Computed values

PBEsol on HSE06 geometries predicts that a pair made of vanadium replacing Si and Cl replacing C in 4H-SiC (4H polytype, charge 0, spin 1, on the quasi-cubic site of C and the quasi-cubic site of Si, about Cs symmetry, nucleus: Si with 4 C at 1.84 to 1.90 Å, 3.17 Å from the atom with the most spin, mean of 2 alike) (remark: the isotropic part lacks core polarization) has an isotropic ²⁹Si hyperfine coupling a of -7.29 MHz and an axial ²⁹Si hyperfine coupling b (A∥ = a + 2b) of -0.58 MHz.